First-principles data

hafnium tin titanium sulfide (HfSn2TiS8) (C2/m) (+3.6% (001) biaxial strain, out-of-plane dimension fixed) was studied in r²SCANh, where its calculated band gap Eg equals 0.77 eV.
Within HSE06+D3(BJ), SnPt2S2Se4 (P3m1) (remark: doubtful) is found to have a calculated band gap Eg of 0.21 eV.
Experiment gives Au3Cu (ordered L1_2, Pm-3m) a band gap of 0 eV (metallic, no gap). Within HSE06, Au3Cu intermetallic (P63/mmc) is found to have a calculated band gap Eg of 0.00 eV.
ordered Ti0.5Hf0.5N (R-3m) (at 4 GPa) was studied in PBEsol, where its calculated band gap Eg equals 0.00 eV.
Within r2SCAN, Rb8SeSTe2 (P2/m) is found to have a calculated band gap Eg of 2.15 eV.
Within LDA, Cs3NbO2S2 (Imm2) (in the Cs3VO2S2 lattice) is found to have a calculated band gap Eg of 2.86 eV.
Within PBEsol, lead tin telluride (PbSnTe2) (P-1) (ordered C2/m structure) (remark: doubtful: the gap is so narrow that the bands may be crossed or inverted) is found to have a calculated band gap Eg of 0.11 eV.
titanium iridium platinum silicide (Ti3IrPt2Si3) (P3m1) was studied in HSE06, where its calculated band gap Eg equals 0.00 eV.
Within r2SCAN, MnNi3Pd intermetallic (I4mm) is found to have a calculated band gap Eg of 0.00 eV.
WNi4Al3 intermetallic (I4/mmm) (+2% [001] uniaxial strain) was studied in mBEEF, where its calculated band gap Eg equals 0.00 eV.
magnesium cadmium zinc telluride (MgCd2Zn3Te6) (Cm) (biaxially strained by -1.5% in the (010) plane) was studied in r2SCAN, where its calculated band gap Eg equals 1.46 eV.
Within PBEsol, tin mercury selenide (Sn4HgSe5) (I4/mmm) (in the Pb4HgSe5 lattice) is found to have a calculated band gap Eg of 0.00 eV.